{"formula": "cubic TiO2", "sg": "Fm-3m, No. 225", "xc": "AM05", "hole mass (harmonic mean over directions) [m_e]": 0.572, "lab value": "TiO2 (anatase, I41/amd): hole mass = 0.8 m_e (298 K)"}
{"formula": "YTaO4", "sg": "P21", "case": "-2% biaxial strain in the (001) plane", "xc": "revPBE", "hole mass (harmonic mean over directions) [m_e]": 1.742}
{"formula": "monoclinic Na2H3CO4F", "sg": "P21/m, No. 11", "case": "(010) plane strained biaxially by +1%", "xc": "PBEsol", "remark": "doubtful", "hole mass (harmonic mean over directions) [m_e]": 5.607}
{"formula": "orthorhombic Ca2TiPbO6", "sg": "Amm2, No. 38", "xc": "PBE", "hole mass (harmonic mean over directions) [m_e]": 1.056}
{"formula": "InGaSSe", "case": "2D form", "xc": "PBE", "hole mass (harmonic mean over directions) [m_e]": 0.300}
{"formula": "In3GaSe4", "case": "2D form", "xc": "GLLB-SC", "remark": "doubtful", "hole mass (harmonic mean over directions) [m_e]": 6.584}
{"formula": "trigonal WMoSSe3", "sg": "P3m1, No. 156", "case": "ε_[11-20] = +1%, uniaxial", "xc": "GFN1-xTB (tight binding)", "hole mass (harmonic mean over directions) [m_e]": 0.688, "energy relative to the unstrained cell [meV/atom]": 0.870, "uniaxial stress, positive in tension [GPa]": 1.484}
{"formula": "orthorhombic BiSeCl", "sg": "Pnma, No. 62", "xc": "PBE", "hole mass (harmonic mean over directions) [m_e]": 1.053}